Calculated properties

crystal; symmetry; method; result
LaMgPH2; P4mm, tetragonal; DFT-r2SCAN; "electron density-of-states effective mass 1.6 mₑ; N_c at room temperature 4.9e+19 cm⁻³; splitting between the lowest and second-lowest conduction bands 0.99 eV; hole eff. mass 0.68 mₑ; density of states effective mass of holes 2.7 mₑ; hole effective density of states (Nv) at room temperature 1.1e+20 cm⁻³"
Ca(AsF6)2; I-42d, tetragonal; DFT-r2SCAN; "electron density-of-states effective mass 1.1 mₑ; N_c at room temperature 3e+19 cm⁻³; splitting between the lowest and second-lowest conduction bands 0.50 eV; density of states effective mass of holes 46 mₑ; hole effective density of states (Nv) at room temperature 7.8e+21 cm⁻³; energy separation ΔE to the next valence band 0.00 eV"
C26H16CuN4O4; P-1; r2SCAN+rVV10; "electron density-of-states effective mass 11 mₑ; N_c at room temperature 9.8e+20 cm⁻³; energy separation to the next conduction band of the same spin 0.03 eV; exchange splitting between the conduction band minima of the two spin channels 0.02 eV; density of states effective mass of holes 11 mₑ; hole effective density of states (Nv) at room temperature 9.4e+20 cm⁻³"
KCo2PdCl8; P-1; r2SCAN+U+rVV10; "electron density-of-states effective mass 5.8 mₑ; N_c at room temperature 3.5e+20 cm⁻³; energy separation to the next conduction band of the same spin 2.18 eV; exchange splitting between the conduction band minima of the two spin channels 0.30 eV; hole eff. mass 2.7 mₑ; density of states effective mass of holes 1.7 mₑ"
CaSeO4; P6422, hexagonal; DFT-r2SCAN; "electron density-of-states effective mass 0.61 mₑ; N_c at room temperature 1.2e+19 cm⁻³; splitting between the lowest and second-lowest conduction bands 1.14 eV; hole eff. mass 5.2 mₑ; density of states effective mass of holes 4.5 mₑ; hole effective density of states (Nv) at room temperature 2.4e+20 cm⁻³"
Na3Sc2TiTe6; C2/m; r2SCAN+rVV10; "electron density-of-states effective mass 2.9 mₑ; N_c at room temperature 1.3e+20 cm⁻³; energy separation to the next conduction band of the same spin 0.01 eV; hole eff. mass 3.7 mₑ; density of states effective mass of holes 3.2 mₑ; hole effective density of states (Nv) at room temperature 1.4e+20 cm⁻³"
Gd3Bi5O12; I-43m, cubic; DFT-r2SCAN; "electron density-of-states effective mass 6.3 mₑ; N_c at room temperature 3.9e+20 cm⁻³; energy separation to the next conduction band of the same spin 0.05 eV; exchange splitting between the conduction band minima of the two spin channels 0.01 eV; hole eff. mass 4.1 mₑ; density of states effective mass of holes 3.1 mₑ"
Pb2Sb2Te5; P-3m1, trigonal; r2SCAN+rVV10; "electron density-of-states effective mass 0.42 mₑ; N_c at room temperature 6.8e+18 cm⁻³; splitting between the lowest and second-lowest conduction bands 0.17 eV; hole eff. mass 0.18 mₑ; density of states effective mass of holes 0.19 mₑ; hole effective density of states (Nv) at room temperature 2e+18 cm⁻³"
La2Fe2O3S2; I4/mmm; DFT-r2SCAN; "electron density-of-states effective mass 16 mₑ; N_c at room temperature 1.5e+21 cm⁻³; energy separation to the next conduction band of the same spin 0.56 eV; hole eff. mass 5.5 mₑ; density of states effective mass of holes 6.9 mₑ; hole effective density of states (Nv) at room temperature 4.5e+20 cm⁻³"
Li2SrP2O7; R32, rhombohedral; DFT-r2SCAN; "electron density-of-states effective mass 0.61 mₑ; N_c at room temperature 1.2e+19 cm⁻³; splitting between the lowest and second-lowest conduction bands 1.95 eV; hole eff. mass 4.7 mₑ; density of states effective mass of holes 9.4 mₑ; hole effective density of states (Nv) at room temperature 7.2e+20 cm⁻³"
Li2Dy2ZrS6; C2/m, monoclinic; DFT-r2SCAN; "electron density-of-states effective mass 1.5 mₑ; N_c at room temperature 4.6e+19 cm⁻³; splitting between the lowest and second-lowest conduction bands 0.28 eV; hole eff. mass 1.0 mₑ; density of states effective mass of holes 2.8 mₑ; hole effective density of states (Nv) at room temperature 1.2e+20 cm⁻³"
SrEuAl3O7; Cmm2, orthorhombic; DFT-r2SCAN; "electron density-of-states effective mass 12 mₑ; N_c at room temperature 1e+21 cm⁻³; energy separation to the next conduction band of the same spin 0.00 eV; exchange splitting between the conduction band minima of the two spin channels 3.92 eV; hole eff. mass 19 mₑ; density of states effective mass of holes 9.6 mₑ"